Compound & Space group & Case & observed & Theory & Remark & Result \\
\hline
HfCu$_8$In$_3$ & P1 & neutral In$_{\mathrm{Cu}}$ (site 2 of 4), 36-atom cell, from the pure elements & - & r²SCAN+SOC & doubtful: it includes the strain energy of another functional's geometry & formation enthalpy 1.31 eV \\
chalcopyrite CuInS$_2$ & - & Bi$_{\mathrm{In}}$, 1 in 8 & undoped CuInS2 (I-42d): band gap = 1.53 eV (bulk) & SOGGA11 & - & theoretical widest DOS gap near the Fermi level E$_F$ 0.263 eV; theoretical E$_{LUMO}$ − E$_{HOMO}$ 0.263 eV \\
Bi2Sb2S3Se3 & Pmc21 & - & - & rVV10 & - & lowest zone-centre optic mode frequency (negative when imaginary) 15.85 1/cm \\
SnGe7 & Pm & neutral Ge vacancy (site 11 of 14), 32-atom cell, Ge-rich & - & DFT (PBEsol) & - & formation enthalpy 1.61 eV \\
A15 V3Ge & Pm-3n & W substituting for V, 1 in 24 & - & TM & - & mean density of states in a window of roughly ±0.4 eV centred on E$_F$ 1.203 states/eV per atom \\
Y2ScAu & Imm2 & (010) surface, 12.7 Å film & - & r2SCAN meta-GGA & - & mean distance to the closest neighbouring atom 2.925 Å; geometric slab thickness excluding atomic radii 10.76 Å; minimum nearest-neighbour distance 2.762 Å \\
CrMnRh$_4$Al$_2$ & P4/mmm & - & - & PBEsol+DMFT & - & long-time d-shell moment in the paramagnet (maximum over sites) 3.933 Bohr magnetons; largest instantaneous d-shell magnetic moment 4.043 Bohr magnetons \\
SrCaNF & R3m & - & - & r²SCAN+SOC & - & theoretical bandgap energy 2.20 eV \\
Mn5Si3-type Zr$_5$Si$_3$ & - & Bi$_{\mathrm{Zr}}$ (8-fold site), 5% Bi & - & r2SCAN meta-GGA & - & unit cell dimension a 8.032 Å; length of lattice vector c 5.592 Å; average bond length at the dopant site (8 nearest neighbors) 2.923 Å; change in average atomic volume 1.279 % \\
Mg$_4$ZnSTe$_3$Se & P1 & - & - & SCAN0 & doubtful: it includes the strain energy of another functional's geometry & alloy formation enthalpy from the P1 parent compounds Mg$_4$ZnSSe$_4$ and Mg$_4$ZnSTe$_4$ 10.59 meV/atom \\
Mg$_3$RhPd$_2$Ga$_3$ & P-62m & - & - & revTPSS & - & mean density of states in a window of roughly ±0.4 eV centred on E$_F$ 0.382 states/eV per atom \\
K$_2$LiScCl$_6$ & I4/m & (100) slab, 10.3 Å film & - & r²SCAN+rVV10 & - & conduction band minimum below the vacuum level 3.66 eV \\